- B2 MgPd(2 1 1) surface: r2SCAN meta-GGA work function 3.90 eV
- Sr3Sn2Se5 in P1: HSE06 hybrid DFT calculated band gap 1.19 eV
- Ba4Mg3AsO in I4/mcm: HSE06 hybrid DFT calculated band gap 0.00 eV
- Ca2Al6O11 in P42/mnm: r2SCAN meta-GGA density 3.92 g/cm³, energy above competing phases 27 meV/atom, cohesive energy 6.29 eV/atom
- Re7CN2 in P-6m2: r2SCAN meta-GGA density 18.97 g/cm³, energy above competing phases 5 meV/atom, cohesive energy 6.98 eV/atom, states at Fermi level 0.29 per eV per atom
- Ag8HgV7F48 in P21/m: r2SCAN meta-GGA formation energy -2.38 eV/atom
- KPb5ScO12 in Pnma: r2SCAN+rVV10 magnetic moment 0.00 μB/atom
- Ni(NO3)2 (nickelous nitrate) in R-3, (02-21) face: r2SCAN+U+rVV10 ionization potential 7.81 eV
- Pt11Ge6(1 1 6) surface in P-4m2: r2SCAN meta-GGA surface energy 1.11 J/m2
- Nb4Rh17Te4 in Cm, (100) surface: r2SCAN meta-GGA adsorption energy of whole H2O in r2SCAN -0.29 eV
- KAg2VO4 in C2/c: HSE06 hybrid DFT calculated band gap 3.02 eV
- La2ScZrNi4 in Pmm2: r2SCAN meta-GGA density 6.84 g/cm³, energy above competing phases 57 meV/atom, cohesive energy 4.84 eV/atom, states at Fermi level 0.66 per eV per atom
- SiSe (silicon monoselenide) in Cmcm: HSE06 hybrid DFT calculated band gap 0.54 eV
- YB2C(0 0 1) surface in Pbam: r2SCAN meta-GGA work function 3.21 eV
- Cs2HfI4Br2 in C2/m: r2SCAN+rVV10 magnetic moment 0.00 μB/atom
- K4O(SO4) in Cmc21: r2SCAN+rVV10 magnetic moment 0.00 μB/atom
- VS (vanadium(II) sulfide) in Cmcm: r2SCAN meta-GGA density 4.32 g/cm³, energy above competing phases 62 meV/atom, cohesive energy 5.07 eV/atom [observed: VS (phase not stated): density = 4.89 g/cm³ (specific gravity)]
- CuMg23Cd7InO32(1 0 0) surface in P1: r2SCAN meta-GGA surface energy 1.33 J/m2
- Y7BiN7 in P4/mmm, (001) surface: r2SCAN meta-GGA surface energy 0.19 J/m2
- Zr4N5H in Cm, (31-2) surface: DFT (PBEsol) surface energy 1.35 J/m2
- Na2HfO3 (sodium hafnate) in C2/m: r2SCAN meta-GGA electronic permittivity by r2SCAN 3.26
- Mn2Fe7Si3(11-20) surface in P3m1: r2SCAN meta-GGA work function 4.71 eV
- FeCo4Al3 in P4/mmm: r2SCAN meta-GGA energy of the cheapest swap of two unlike atoms 0.15 eV
- KBiO3 in R-3: HSEsol magnetic moment 0.00 μB/atom